First-principles data

| crystal | symmetry | method | remark | formation energy [eV per atom] |
|---|---|---|---|---|
| YPt2Ge2 | I4/mmm | PBEsol | - | -0.84 |
| Pb4CdTe5 | No. 139 | r2SCAN | - | -0.47 |
| Nb6InSn | Pm-3 | PBEsol | - | -0.12 |
| Pb2SnSi13 | No. 111 | SG4 | - | 0.20 |
| Rh5Ag3 | Pmm2 | OFR2 | doubtful: it includes the strain energy of another functional's geometry | 0.28 |
| Sn2InNi4Sb | No. 139 | HSE06 | - | 0.07 |
| ZrIrGa5 | P4/mmm | LDA | doubtful: it includes the strain energy of another functional's geometry | -0.50 |
| NiPt2 | No. 12 | SevenNet-0 (machine-learned potential) | - | -0.06 |